DFT results

SrMg4Ag2 [P42/mnm], (001) surface, 6.8 Å film by vdW-DF-C09 (remark: doubtful: it includes the strain energy of another functional's geometry) -> surface energy 1.07 J/m2